crystal & space group & system & functional & remark & result \\
\hline
C2H8N2 & P21/c & under 4 GPa & DFT-LDA & doubtful & hole mass (harmonic mean over directions) 0.994 m_e \\
NiAgCu4Co2 & Pmm2 & - & EAM (force field) & - & lowest optical phonon at the zone centre (negative if imaginary) 53.15 cm⁻¹ \\